Ga on As's site near the interface of pseudomorphic Al0.25Ga0.75As on GaAs(001), distance into Al₀.₂₅Ga₀.₇₅As from interface 1: 4.9 Å, first coordination shell of 1 Al and 3 Ga | DFT-HSE06 (remark: one site in one model; this method missed its lab check) | vertical transition level relative to the valence band maximum of GaAs, q = 0 → -1 0.65 eV | Franck-Condon relaxation energy in charge state -1 after the vertical transition from 0 0.26 eV | vertical transition level relative to the valence band maximum of GaAs, q = -1 → 0 0.20 eV | Franck-Condon relaxation energy in charge state 0 after the vertical transition from -1 0.19 eV | 1D configuration coordinate offset ΔQ, charge states 0/-1 3.3 amu^½ Å
unsaturated bond on a Ga atom bonded to three As atoms, close to the interface of HfO₂ on GaAs(110), d = 0.9 Å into GaAs, measured from interface 1 (HfO₂ on the upper (110) face of GaAs) | DFT-HSE06 (remark: one site in one model; this method failed its lab check on Si and SiC) | vertical transition level relative to the valence band maximum of GaAs, q = 0 → -1 1.64 eV | Franck-Condon relaxation energy in charge state -1 after the vertical transition from 0 0.56 eV | vertical transition level relative to the valence band maximum of GaAs, q = -1 → 0 0.41 eV | Franck-Condon relaxation energy in charge state 0 after the vertical transition from -1 0.67 eV | 1D configuration coordinate offset ΔQ, charge states 0/-1 5.4 amu^½ Å